{"formula": "Si(001)-(2×1)-Cl surface with SB steps (rebonded)", "case": "reaction SiCl2(g) + Cl* → SiCl3* (insertion in a surface bond) at a surface Si atom that is rebonded to a step, periodic surface cell, 4.73 nm²", "xc": "r2SCAN+rVV10", "ZPE shift of the forward reaction barrier, from the adsorbed state [eV]": -0.02, "zero-point energy correction to the transition-state energy relative to the separated reactants [eV]": 0.02, "change in the pre-reaction adsorption energy on including ZPE [eV]": 0.04, "ZPE contribution to the overall reaction energy, from the separated reactants to the product [eV]": 0.06}
{"formula": "amorphous SiO2 with 4.1 F per nm²", "case": "etch step (*O)SiF3 + H2O(g) → *OH + SiF3(OH)(g) (H2O breaking the last Si-O back bond; once the site has reacted with 1 HF), at the Si that starts bonded to F at 1.56, F at 1.57, F at 1.57 and O at 1.61 Å, whose 1.61 Å bond breaks, 1.45 nm² cell", "xc": "r2SCAN+rVV10", "remark": "one patch of a glass that a learned potential made; one site of one small amorphous model; the surface is metastable, as it has a lower form", "zero-point energy term ΔZPE in the reaction barrier from the adsorbed state [eV]": -0.08, "ZPE correction to the transition-state energy relative to the separated reactants [eV]": 0.01, "ZPE(adsorbed reactant state) − ZPE(separated reactants) [eV]": 0.09, "zero-point energy correction to the reaction energy from separated reactants to separated products [eV]": 0.02}
{"formula": "H-covered Si(001)-2×1, with its top two layers of Ge", "case": "reaction H* + H* → H2(g) (recombinative desorption) at neighbouring atoms of two dimers in one row (Ge-H and Ge-H), periodic surface cell, 2.36 nm²", "xc": "r2SCAN+rVV10", "ZPE correction to the barrier [eV]": -0.07, "change in zero-point energy on reaction to the separated products [eV]": -0.14}